Calculated properties

Within r²SCAN on HSE06 geometries, a substitutional vanadium impurity at the Si site in beta-silicon nitride (No. 176) (charge 0, spin 1/2, about Cs symmetry, nucleus: V with 4 N at 1.84 to 1.87 Å, part of the defect and with the most spin) (remark: transition-metal guests' couplings missed their lab check; the orbital term is left out, and may be large) is found to have an isotropic hyperfine constant a_iso of vanadium-51 of -43.4 MHz and an A_dip(⁵¹V) (A∥ = A_iso + 2A_dip) of 88.9 MHz.
Within PBEsol on HSE06 geometries, a substitutional vanadium impurity at the Si site in 4H-silicon carbide (4H polytype, charge 0, spin 1/2, on the quasi-cubic site of Si, about Cs symmetry, nucleus: V with 4 C at 1.95 to 1.99 Å, part of the defect and with the most spin) (remark: transition-metal guests' couplings missed their lab check; a mean over unlike nuclei or directions; not a gapped ground state in this method; the orbital term is left out, and may be large) is found to have an isotropic hyperfine constant a_iso of vanadium-51 of -55.9 MHz and an A_dip(⁵¹V) (A∥ = A_iso + 2A_dip) of -44.2 MHz.
A substitutional vanadium impurity at the Zn site in wurtzite zinc oxide (No. 186) (charge +1, spin 1, about C3v symmetry, nucleus: V with 4 O at 1.91 to 1.92 Å, part of the defect and with the most spin) was studied in HSE (remark: transition-metal guests' couplings missed their lab check; the orbital term is left out, and may be large), where its isotropic hyperfine constant a_iso of vanadium-51 equals -114 MHz and its A_dip(⁵¹V) (A∥ = A_iso + 2A_dip) equals 7.15 MHz.
A substitutional vanadium impurity at the Ga site in IGZO (No. 10) (Ga and Zn ordered in rows, charge 0, spin 1, about Cs symmetry, nucleus: V with 5 O at 1.89 to 2.14 Å, part of the defect and with the most spin) was studied in PBEsol on HSE06 geometries (remark: transition-metal guests' couplings missed their lab check; the orbital term is left out, and may be large), where its isotropic hyperfine constant a_iso of vanadium-51 equals -92.1 MHz and its A_dip(⁵¹V) (A∥ = A_iso + 2A_dip) equals 32.1 MHz.